Simulation summary

Crystal, Symmetry, Case, Functional, Result
Fe5Pt4, C2/m, -, r2SCAN, average volume per atom 13.8 Å3/atom
Y2PtTe2, Pn-3m, -, r²SCAN+rVV10, average volume per atom 27.7 Å3/atom
VFeCo2, P4/mmm, -, r2SCAN, modulus of rigidity 93 GPa; modulus of elasticity 241 GPa
HfAs2O5, Pbcn, -, r2SCAN, average volume per atom 14.2 Å3/atom
Mg24Pt16Zn9, R3m, "neutral platinum vacancy defect, Pt-rich conditions", r2SCAN, formation energy E_f 0.26 eV
KTl3F4, P4/nmm, -, r²SCAN+rVV10, incompressibility 25 GPa
Gd8Si4O19, P1, "gap: HSE06, wavelength: 589, thickness: 500", r2SCAN, calculated Kane parameter Ep for the transition across the lowest direct bandgap 0.04 eV
CuAl2PN4, I-4, (103) slab, r²SCAN+rVV10, specific surface energy 2.61 J m-2
ordered Mg0.9375Zn0.0625S, I-43m, -, "r²SCAN, without spin-orbit coupling, over all directions", effective mass of electrons 0.28 m_0
LiSbSeS, Pnma, -, HSE06, calculated smallest valence-to-conduction band separation at the same k-point 2.29 eV
Sc2MgC, P6_3/mmc, -, r2SCAN, average volume per atom 19.4 Å3/atom
Be8Sn5Se10Cl16, P-1, (001) slab, r2SCAN, specific surface energy 0.01 J m-2
BiMg3Al5Te9, P1, "gap: HSE06, wavelength: 589, thickness: 500", "r²SCAN with spin-orbit coupling, by independent particles and with the shift to HSE06's gap", spread in the absorption edge across light polarizations with SOC 0.22 eV; maximum theoretical photovoltaic efficiency of a 500 nm thick absorber layer including spin-orbit coupling 20.1 %; independent-particle electronic dielectric constant ε∞ with SOC 7.12
NaAgF4, I4/mcm, (112) slab, r²SCAN+rVV10, specific surface energy 0.46 J m-2
Cu3ZnGa2Si5AsP12, P1, -, r2SCAN, formation energy from the elements -0.30 eV/atom
Ca4Ta2O9, P-3c1, -, r2SCAN, formation energy from the elements -3.33 eV/atom
Li2V4O11, P-1, (100) slab, r²SCAN+U+rVV10, valence band maximum below the vacuum level 8.16 eV
YPt3Be2, P6/mmm, -, PBEsol, magnetic moment per atom 0.00 μ_B/atom
ordered NbCuGe0.5Si0.5, P4mm, -, r2SCAN, average formation energy E_f for a vacancy set 1.76 eV
BeSe, R3m, -, r2SCAN, modulus of rigidity 56 GPa; modulus of elasticity 137 GPa
Hf4PdAu, P4/mmm, -, r2SCAN, average volume per atom 19.8 Å3/atom
Tm3Ni6Zn2, Im-3m, no spin, r2SCAN, formation energy from the elements -0.48 eV/atom
Lu5Se6S2, P4_332, (110) slab, r²SCAN+rVV10, specific surface energy 0.73 J m-2
Ta48CrSi15, P1, -, r2SCAN, formation energy from the elements -0.40 eV/atom
PdTi3Sn12O32, Fmmm, -, r²SCANh, magnetic moment per atom 0.00 μ_B/atom
Cd(OH)Cl, P6_3mc, "(10-10) slab, atoms: as cut", r²SCAN+rVV10, ionization potential (semilocal DFT) 7.88 eV; electron affinity Eea calculated with a semilocal XC functional 4.79 eV
CsGa3Th3Te3, C2/m, "(001) surface, another cut", r²SCAN+rVV10, specific surface energy 0.52 J m-2
Ba18AgN6F17, P1, -, r²SCANh, calculated bandgap 1.89 eV
Y2CoOs3Si4, P-4m2, -, a learned potential, energy above this phase of the lowest-lying other polymorph found by crystal structure prediction (both optimised with a machine-learned force field) -5 meV atom⁻¹
Tl5Cu4Sc10S20, Cmcm, -, r²SCAN+rVV10, modulus of rigidity 36 GPa; modulus of elasticity 91 GPa
K2TaSe2, P63/mmc, (0001) surface, r²SCAN+rVV10, electron work function 3.32 eV
Cs2Li2SiO4, P-1, (010) surface, r2SCAN, specific surface energy 0.35 J m-2